DFT results

ωB97M-V/SMD//B3LYP-D4 predicts that the first transition state in the aqueous cleavage of the Si-Si bond of SiF-Si at a corner of a ten-atom cage cut from silicon and capped with H, as on a (111) face (a cluster model of silicon) by F⁻ with NH4⁺ (3 further explicit waters, etchant at 1 mol/L, its parts already together, associative path; at this point: Si-F forms) has a Si(central)–Si(leaving) Wiberg index of 0.95, an IAO charge on the central Si atom of 0.71 e, an IAO charge q(Si) of the leaving atom of 0.19 e and a Wiberg bond index of the forming Si–F bond of 0.20.
ωB97M-V/SMD//B3LYP-D4 gives the second intermediate in the aqueous cleavage of the Si-Si bond of SiH-Si at a corner of a ten-atom cage cut from silicon and capped with H, as on a (111) face (a cluster model of silicon) by NH2O⁻ (3 further explicit waters, etchant at 1 mol/L, associative path; at this point: with the bond broken and a new group on the center) a Si(central)–Si(leaving) Wiberg index of 0.09, an IAO charge on the central Si atom of 0.66 e, an IAO charge q(Si) of the leaving atom of -0.28 e and a Si–O Wiberg index for the newly created bond of 0.67.
ωB97M-V/SMD//B3LYP-D4 predicts that the second transition state in the aqueous oxidation of the Si-Si bond of SiF2-Si on an edge of a ten-atom cage cut from silicon and capped with H, as on a (100) face (a cluster model of silicon) by H2O2 with NH3 (3 further explicit waters, etchant at 1 mol/L, its parts already together, multistep oxidation; at this point: Si-O forms, Si-Si breaks and O-O breaks) has a Si(central)–Si(leaving) Wiberg index of 0.67, an IAO charge on the central Si atom of 1.35 e and an IAO charge q(Si) of the leaving atom of -0.05 e.
ωB97M-V/SMD//B3LYP-D4 predicts that the first transition state in the aqueous oxidation of the Si-Si bond of Si(OH)-Si at a corner of a ten-atom cage cut from silicon and capped with H, as on a (111) face (a cluster model of silicon) by H2O2 with HCl (3 further explicit waters, etchant at 1 mol/L, its parts already together, multistep oxidation; at this point: Si-O forms and H transfer) has a Si(central)–Si(leaving) Wiberg index of 0.92, an IAO charge on the central Si atom of 0.68 e, an IAO charge q(Si) of the leaving atom of 0.19 e and a Wiberg bond index of the forming Si–O bond of 0.27.
ωB97M-V/SMD//B3LYP-D4 predicts that the second transition state in the aqueous oxidation of the Si-Si bond of SiF3-Si(SiH3)(GeH3)2 (a cluster model of SiGe) by peracetic acid (3 further explicit waters, etchant at 1 mol/L, multistep oxidation; at this point: Si-O forms, Si-Si breaks, O-O breaks and H transfer) has a Si(central)–Si(leaving) Wiberg index of 0.69, an IAO charge on the central Si atom of 1.75 e and an IAO charge q(Si) of the leaving atom of -0.12 e.
ωB97M-V/SMD//B3LYP-D4 gives the intermediate in the aqueous cleavage of the Si-Si bond of SiH2(SiH3)-SiH3 (a cluster model of silicon) by HF2⁻ (4 further explicit waters, etchant at 1 mol/L, associative path; at this point: adduct) a Si(central)–Si(leaving) Wiberg index of 0.83, an IAO charge on the central Si atom of 0.49 e, an IAO charge q(Si) of the leaving atom of 0.19 e and a Si–F Wiberg index for the newly created bond of 0.26.
ωB97M-V/SMD//B3LYP-D4 predicts that the second transition state in the aqueous cleavage of the Si-Si bond of SiF3-SiH2OH (a cluster model of silicon) by OH⁻ (3 further explicit waters, etchant at 1 mol/L, associative path; at this point: Si-O forms, Si-Si breaks and H transfer) has a Si(central)–Si(leaving) Wiberg index of 0.26, an IAO charge on the central Si atom of 1.91 e, an IAO charge q(Si) of the leaving atom of 0.20 e and a Wiberg bond index of the forming Si–O bond of 0.58.
ωB97M-V/SMD//B3LYP-D4 gives the first intermediate in the aqueous cleavage of the Si-Si bond of Si(OH)2-Si on an edge of a ten-atom cage cut from silicon and capped with H, as on a (100) face (a cluster model of silicon) by HF2⁻ with NH4⁺ (3 further explicit waters, etchant at 1 mol/L, its parts already together, associative path; at this point: adduct) a Si(central)–Si(leaving) Wiberg index of 0.88, an IAO charge on the central Si atom of 1.18 e, an IAO charge q(Si) of the leaving atom of -0.03 e and a Si–F Wiberg index for the newly created bond of 0.41.
ωB97M-V/SMD//B3LYP-D4 gives the intermediate in the aqueous oxidation of the Si-Si bond of SiF-Si at a corner of a ten-atom cage cut from silicon and capped with H, as on a (111) face (a cluster model of silicon) by H2O2 with HF (3 further explicit waters, etchant at 1 mol/L, its parts already together, multistep oxidation; at this point: adduct) (remark: a structure keeps a stray imaginary mode) a Si(central)–Si(leaving) Wiberg index of 0.75, an IAO charge on the central Si atom of 0.77 e, an IAO charge q(Si) of the leaving atom of 0.08 e and a Si–O Wiberg index for the newly created bond of 0.59.
ωB97M-V/SMD//B3LYP-D4 gives the second transition state in the aqueous cleavage of the Si-Si bond of SiH(SiH3)F-SiH3 (a cluster model of silicon) by water (helped by H3PO4) (3 further explicit waters, etchant at 1 mol/L, associative path; at this point: Si-Si breaks) a Si(central)–Si(leaving) Wiberg index of 0.14, an IAO charge on the central Si atom of 1.22 e and an IAO charge q(Si) of the leaving atom of -0.27 e.